Computed values

RbLiMoO4 (space group Cc) by DFT (r2SCAN) (remark: signs depend on the cell's orientation) -> piezoelectric coefficient d11 -10.0 pC/N, piezoelectric coefficient d12 6.6 pC/N, piezoelectric coefficient d13 0.1 pC/N, piezoelectric coefficient d15 -5.7 pC/N, piezoelectric coefficient d24 -13.8 pC/N, piezoelectric coefficient d26 8.0 pC/N
YHfSbO6 (space group P-31c) by DFT (r2SCAN) -> specific heat at constant volume at 298 K 0.351 kJ/(kg K)
BaNb7O9 (space group P4/mmm), at 300 K by DFT (r2SCAN) -> median velocity of phonons carrying heat along the best-conducting direction 2.1 km s⁻¹, median heat-carrier lifetime in the most thermally conductive direction 9.8 ps
MgWO4 (space group P2/c) by DFT (r2SCAN) -> ω_max 930 cm⁻¹, highest Γ-point LO phonon wavenumber 929 cm⁻¹, DOS-weighted average phonon frequency ωav 407 cm⁻¹, TD derived from the average phonon frequency 780 K, max. phononic bandgap width 0 cm⁻¹, zero-point energy (ZPE) 75.6 meV atom⁻¹